crystal & space group & theory & result \\
\hline
trigonal In$_{4}$Se$_{3}$S & P3m1 & LDA & V/N 27 Å^3/atom \\
tetragonal LiBSiO$_{4}$ & I$\bar{4}$ & PBEsol & lowest q = 0 optical phonon frequency ν$_{opt}$ (minus sign if imaginary) 259.9 cm^-1; orientationally averaged electronic relative permittivity ε$_{r}$,∞ 2.756; orientationally averaged refractive index in the long-wavelength limit 1.660; birefringence (n$_{e}$ − n$_{o}$) 0.012 \\